First-principles data

According to r2SCAN+rVV10, a sheet of BiSbTe3 in R3m (3 layers) (remark: doubtful) has a VBM depth below vacuum of 4.89 eV. At the PBE level, the (10-10) surface of VN in P63/mmc (7.1 Å film) shows an average nearest-neighbor distance ⟨dNN⟩ of 2.007 Å, a vertical distance between the film's topmost and bottommost nuclei of 5.996 Å and a minimum atomic pair distance r_min of 1.972 Å.